DFT results

- ZrAl3-type Pd$_3$Tl [I4/mmm, no. 139], lead substituting for thallium (Pb$_{Tl}$), 25% Pb: PBE D(E) averaged from about 0.4 eV below to about 0.4 eV above E$_F$ 0.419 states/eV per atom
- C$_4$TaTi$_3$ [C2/m, no. 12]: revTPSS D(E) averaged from about 0.4 eV below to about 0.4 eV above E$_F$ 0.225 states/eV per atom
- NaAlSi [P4/nmm], neutral Na-on-Al antisite, 24-atom cell: PBEsol D(E) averaged from about 0.4 eV below to about 0.4 eV above E$_F$ 0.232 states/eV per atom
- Ge$_2$MoNbSi$_2$ [Pm, no. 6], indium substituting for germanium (In$_{Ge}$) (next to 1 Ge, 4 Mo, 1 Nb and 4 Si), 25% In: PBE D(E) averaged from about 0.4 eV below to about 0.4 eV above E$_F$ 0.501 states/eV per atom
- ordered NbW$_{0.5}$Mo$_{0.5}$Se$_4$ [Pmm2, no. 25], neutral missing niobium atom (v$_{Nb}$) (site 2 of 2), 24-atom cell: rev-vdW-DF2 D(E) averaged from about 0.4 eV below to about 0.4 eV above E$_F$ 0.304 states/eV per atom
- Si$_4$TaTi [P$\bar{1}$, no. 2]: PBE D(E) averaged from about 0.4 eV below to about 0.4 eV above E$_F$ 0.418 states/eV per atom
- rocksalt zirconium monocarbide, neutral zirconium self-interstitial (Zr$_{i}$), 54-atom cell: PBEsol D(E) averaged from about 0.4 eV below to about 0.4 eV above E$_F$ 0.209 states/eV per atom
- C$_2$NbSi [R3m, no. 160], neutral missing carbon atom (v$_{C}$) (3-fold site), 28-atom cell: PBE D(E) averaged from about 0.4 eV below to about 0.4 eV above E$_F$ 0.405 states/eV per atom